When orthorhombic GaAl₂SbAs₂ (F222) is calculated with r²SCAN, the calculated bandgap is 1.22 eV.
When the tetragonal SrCo₂As₂ (101) surface (I4/mmm) (3.8 Å thin film) is calculated with RPBE (remark: doubtful: the gap is so narrow that the bands may be crossed or inverted), the calculated bandgap is 0.10 eV.